DFT results

- AgGa2O4H (R-3m): r²SCAN+rVV10 volume 10.1 Å³/atom